Computed values

The (01-12) surface plane of beryllium (P63/mmc) (15.8 Å slab, cut between atomic planes 0.44 Å apart, reconstructed in a cell of 2.26 × 10.60 Å, for the Be atom 0.23 Å below the outermost atom) was studied in r²SCAN, where its minimum Be-Be distance equals 2.176 Å.